Compound, Space group, Case, Functional, Work function [eV], measured
LiIn, Pm-3m, "(110) surface, 9.4 Å film", r2SCAN+D4, 3.45, -
bcc molybdenum, -, "(001) surface plane, film 9.5 angstroms in thickness", WC, 3.91, "work function 4.4 eV (single crystal, (001) face)"